{"formula": "an isolated pair of neutral C and Pb atoms", "case": "lowest electronic state found, positive if the Pb end is positive", "xc": "scalar-relativistic r2SCAN", "dipole at 0.5 Å internuclear separation [D]": -2.30, "dipole at 0.6 Å internuclear separation [D]": -1.43, "dipole at 0.7 Å internuclear separation [D]": -1.02, "dipole at 0.8 Å internuclear separation [D]": -0.51, "dipole at 0.9 Å internuclear separation [D]": 0.15, "dipole at 1 Å internuclear separation [D]": 0.85}
{"formula": "gaseous Cu(hfac)(thf)", "case": "hfac: hexafluoroacetylacetonato, thf: tetrahydrofuran", "xc": "PBE0-D3(BJ)", "total dipole moment [D]": 7.97, "E(HOMO) [eV]": -5.91, "calculated ε_LUMO − ε_HOMO [eV]": 3.99, "vibrational zero-point energy [kJ mol⁻¹]": 488.1, "standard entropy S° at 298 K [J/(mol K)]": 618, "harmonic vibrational frequency of the most intense IR band [cm^-1]": 1183}
{"formula": "gaseous Zn(N(CH3)2)(CH3)", "xc": "ωB97X-D3(BJ)", "permanent dipole moment [D]": 0.34}
{"formula": "gaseous BiCl2", "xc": "PBE0-D3(BJ)", "total dipole moment [D]": 3.56, "E(HOMO) [eV]": -6.25, "calculated ε_LUMO − ε_HOMO [eV]": 2.89, "vibrational zero-point energy [kJ mol⁻¹]": 4.7, "standard entropy S° at 298 K [J/(mol K)]": 319, "harmonic vibrational frequency of the most intense IR band [cm^-1]": 327}